Simulation summary

Formula, Space group, Case, Functional, Remark, Result
gaseous TiCl3(NHMe), -, -, PBE0-D3(BJ), -, "min. d(Ti-Cl) (central atom–ligand) 2.185 Å; upper end of the range of central Ti to ligand Cl distances 2.197 Å; d(Ti-N), centre to ligand 1.829 Å; partial charge on the central Ti from IAO population analysis 1.24 e; atoms-in-molecules (AIM) charge of the central Ti atom 2.08 e"
pentamolybdenum trisilicide, "I4/mcm, No. 140", "random distribution of silicon vacancies, 6.2 defects per 100 lattice sites, i.e. 17% of the Si sublattice", r2SCAN on PBEsol geometries, -, Fermi-level DOS per atom 0.63 states/(eV atom)
bare Pnma-NiSi(010) (shortest cell edge along b), -, "Si atom (in SiH3; bonded to 3 H, and to 2 Ni and Si of the surface) of reacted SiH4 (split into SiH3 (on Ni and Si) and H (on Si)), surface concentration Γ = 0.89 nm⁻²", r2SCAN on r2SCAN+rVV10 geometries, "the thin slab distorts; the surface is metastable, as it has a lower form; other products may be lower", Si Bader charge (ground state) 1.62 e; q_Bader(Si) with the core hole (hole charge included) 0.37 e; extra electrons in the adsorbate's Bader volumes with the core hole relative to the ground state (overestimate of charge transfer) 1.21
4H-carborundum, "P63mc, No. 186", "Ga_Si, Wyckoff position 2b, coordinated by 4 C at an average distance of 1.89 Å, chemical potentials referenced to the elemental phases (Δμi = 0)", r2SCAN with HSE06 band edges, not checked against measurements, formation energy with the Fermi level at midgap 1.75 eV; favoured charge state with the Fermi energy at the middle of the band gap -1 e
clean TiN(100), -, "tricarbonyl(trimethylenemethane)ruthenium adsorbed on a full inhibitor layer of acetic acid (bound by AcOH → C2H3O2* + ½ H2; 5.6 per nm²), at a gas pressure of 10 Pa, in a 1.78 nm² simulation cell", transition-state theory on optB88-vdW//r2SCAN+rVV10, not checked against measurements; with estimated vibrations, "log10 θeq of the intact molecule at 250 °C, neglecting reactions -8.6"
wurtzite AlN with Sc on 8.33% of the cation sites, -, "(0001) film at -3% biaxial strain, one quasi-random Al44Sc4N48 cell", r²SCAN, not checked against measurements, open-circuit longitudinal sound velocity along the c axis 11.19 km/s
gas-phase ion-pair formation e⁻ + Si(OH)(OMe)2 → Si(OMe)2⁺ + OH⁻ + e⁻, -, -, r2SCAN-D4//ωB97X-D3(BJ), not checked against measurements, minimum energy thermochemically required for the reaction at 0 K 10.21 eV
Na2Au, "I4/mcm, No. 140", r2SCAN-optimized geometry, LAK, -, "product of bulk resistivity and electron mean free path for current along a, with constant mean free path 24.9 ×10⁻¹⁶ Ω m²; ρλ along the c axis at constant λ 9.02 ×10⁻¹⁶ Ω m²; resistivity × mean free path (constant MFP, based on direction-averaged conductivity) 15.7 ×10⁻¹⁶ Ω m²"
"amorphous WO3 slab with a surface OH density of 4.1 per nm², modeling the native oxide on tungsten", -, "reaction O-H* + RuCp2 → O-Ru(C5H5)* + CpH (RuCp2 = bis(cyclopentadienyl)ruthenium), at a gas pressure of 10 Pa, in a 1.46 nm² simulation cell", transition-state theory on HSE06-D3(BJ)//r2SCAN+rVV10, not checked against measurements; one patch of a glass that a learned potential made; other bonds change too; with estimated vibrations, log10 of the desorption rate constant of the gaseous product in s⁻¹ at 250 °C 12.5
Al segregant at the Ti-terminated Cu(111)/TiN(111) coincidence interface, -, "solute at the most open of the Cu sites, 0.66 nm² of interface per solute, matching 4:3 surface unit cells, rotated 30°, TiN at -2.4% and -2.4% strain", r²SCAN, "not checked against measurements; an idealized interface, with no sites tried inside the TiN", segregation energy ΔE_seg from a bulk Cu substitutional site (negative if bound) 0.00 eV
gaseous Ti(iPr)(OMe)3, -, name: isopropyltrimethoxotitanium, PBE0-D3(BJ)//ωB97X-D3(BJ), not checked against measurements, vertical ionization energy 7.98 eV; adiabatic ionisation energy 7.15 eV; EA_ad 0.26 eV; vertical electron detachment energy of the anion 1.03 eV
clean (0001) surface of cobalt, -, "reaction HfCl4 → HfCl3* + Cl* at a full inhibitor layer of butanethiol (bound by BuSH → C4H9S* + ½ H2; 6.1 per nm²), less one molecule per cell,, 1.47 nm² supercell", r2SCAN+rVV10, "not checked against measurements; from a constrained structure, not a true saddle; the top may be a constrained point on the way into the layer", "saddle-point energy relative to the isolated reactants 0.41 eV; transition-state destabilization by the inhibitor (positive if raised), inhibited minus uninhibited surface at their respective best sites 2.48 eV"
trimolybdenum silicide, "Pm-3n, No. 223", "O_i migration, O2 pressure of 1 bar, dilute limit assumed, compound phases excluded", r2SCAN+rVV10 + harmonic transition-state theory on rescaled r2SCAN geometries and vibrations, not checked against measurements, base-10 logarithm of the permeability in atoms per meter per second at 100 °C -1.1; base-10 logarithm of the permeability in atoms per meter per second at 400 °C 7.3; base-10 logarithm of the permeability in atoms per meter per second at 800 °C 11.3
the reaction Hf(NH2)Cl* → HfCl* + NH2* on Hf/N-terminated HfN(100), -, -, optB88-vdW//rev-vdW-DF2, the same calculation in rev-vdW-DF2 missed its lab check; the program warned about an electronic state, Ea from the adsorbed reactant 1.51 eV
neutral V atom interacting with a neutral Nb atom in vacuum, -, "lowest state found, impact parameter b = 0, vs. Ecm", scalar-relativistic LDA, not checked against measurements, minimum interatomic separation R_min in a collision at 1 eV 1.460 Å; minimum interatomic separation R_min in a collision at 3 eV 1.423 Å; minimum interatomic separation R_min in a collision at 10 eV 1.333 Å; minimum interatomic separation R_min in a collision at 30 eV 1.194 Å; minimum interatomic separation R_min in a collision at 100 eV 0.991 Å; minimum interatomic separation R_min in a collision at 300 eV 0.795 Å
OH-terminated amorphous SiO2 (4.1 OH nm⁻²), -, "(ethylcyclopentadienyl)(pyrrolyl)ruthenium adsorbed on a full inhibitor layer of bis(dimethylamino)dimethylsilane (bound by SiMe2(NMe2)2 + H* → SiC4H12N* + C2H7N; 2.1 per nm²), 1.45 nm² supercell", r2SCAN+rVV10, not checked against measurements; one patch of a glass that a learned potential made; the slab has a lower form, molecular adsorption energy (negative if bound) -0.68 eV
clean (0001) surface of ruthenium, -, "reaction HfCp(NMe2)3 → C11H22HfN3* + H* (by C-H scission; HfCp(NMe2)3 = (cyclopentadienyl)tris(dimethylamido)hafnium) at a full inhibitor layer of 3-hexyne (bound by hexyne → C6H9* + ½ H2; 3.2 per nm²), 1.57 nm² supercell", rev-vdW-DF2//r2SCAN+rVV10, "not checked against measurements; a product has no bond to the surface, and might desorb", reaction energy from the separated reactants to the adsorbed products 0.50 eV
gaseous Hf(OSi(OH)(OSiH3)2)(CH3O)3, -, -, ωB97X-D3(BJ), -, dipole moment μ 2.14 D
a-InGaZnO (In:Ga:Zn = 4:2:3), -, "O atom (bonded to 3 In and 1 Zn; 3.01 Å from the defect) at an O vacancy holding one H (charge -1; as H on metal; the missing O was bonded to 1 In, 1 Ga and 2 Zn; nearest metals In at 1.4 Å, In at 2.1 Å, In at 2.1 Å, Zn at 3.0 Å and Ga at 3.4 Å)", HSE06 on r2SCAN geometries, "such values missed their lab check; a learned potential made the glass; metals trap two of the electrons, and in HSE06 such forms are almost never as stable as charge +1", ¹⁷O quadrupolar coupling constant C_Q 2.09 MHz
[Ni(C7H6N2)(H2O)5]²⁺(aq), -, "octahedral, triplet, ligand bound by 1 ring N, protonated at ring N; ligand, in any protonation state: benzimidazole", ωB97M-V/SMD//B3LYP-D4 with no outer waters, -, HOMO energy level (E_HOMO) -8.992 eV; E(LUMO) (may correspond to a diffuse state) 0.444 eV; Gibbs energy of solvation in a continuum solvent -810.4 kJ/mol; dipole moment in the center-of-mass frame 9.22 D
solid Co(acac)(tfac)2, -, "molecular crystal, space group P212121, 4 formula units per primitive cell", PBE0-D4//rev-vdW-DF2, the same calculation in rev-vdW-DF2 missed its lab check on differences between like compounds, "static sublimation energy without vibrational contributions 118.8 kJ/mol; ΔH_subl at 298 K (est., static energy less 2RT) 113.9 kJ/mol; D4 London dispersion contribution to the sublimation energy (no vibrations) 115.8 kJ/mol"
vapor-phase conversion of Al(CH3)3 to Al(CH3CH(CH3)O)(CH3)2 by protonolysis with CH3CH(CH3)OH (byproduct CH4), -, -, transition-state theory with Eckart tunneling on PBE0-D3(BJ)//ωB97X-D3(BJ), "the same calculation in ωB97M-V missed its lab check on rates; overstated, as the saddle lies below the reactants", base-10 logarithm of the limiting high-pressure rate constant k∞ in cm³ molecule⁻¹ s⁻¹ at 100 °C -11.3; base-10 logarithm of the limiting high-pressure rate constant k∞ in cm³ molecule⁻¹ s⁻¹ at 200 °C -12.1; base-10 logarithm of the limiting high-pressure rate constant k∞ in cm³ molecule⁻¹ s⁻¹ at 300 °C -12.6; base-10 logarithm of the limiting high-pressure rate constant k∞ in cm³ molecule⁻¹ s⁻¹ at 400 °C -12.9
gas-phase dissociative ionization e⁻ + GaMe(vinyl) → GaMe⁺ + C2H3 + 2 e⁻, -, -, ωB97M-V//ωB97X-D3(BJ), not checked against measurements, minimum energy thermochemically required for the reaction at 0 K 9.53 eV
reaction MeCpH* → (MeCp)* + H* on Rh(211), -, MeCpH: 1-methylcyclopentadiene, rev-vdW-DF2, not checked against measurements, "surface reaction energy ΔE, each adsorbate in its own cell -0.28 eV"